crystal  symmetry  method  remark  result
RbInBr2  C2/c  LAK  doubtful: it includes the strain energy of another functional's geometry  formation energy -1.6 eV/atom
SnS2  R-3m  HSE06+D3  -  electron effective mass m* 0.54 mₑ